| Compound | Theory | Remark | Result |
|---|---|---|---|
| V (110)–SrF2 (110) (fluorite structure) interface | r2SCAN+rVV10 with HSE06 band edges | - | electron barrier 2.11 eV |
| TiGe2 on InP(110) | r2SCAN with HSE06 band edges | this method failed a lab check: a barrier's change between two contacts on one III–V crystal; this method failed a lab check: a barrier's change between two nitrides or other such compounds on Si or Ge | electron barrier 0.19 eV; hole barrier 1.14 eV |
| P2_13 CoSi (110)/R3c BiAlO3 (11-20) | r2SCAN+rVV10 | - | shortest distance across 1.66 Å |
| LaScxLu1−xO3 (x = 0.5)–SrSnO3 heterointerface on SrSnO3(001) | a dielectric-dependent hybrid+SOC | this method failed a lab check: barrier for electrons | electron barrier from the first layer into the second -2.906 eV |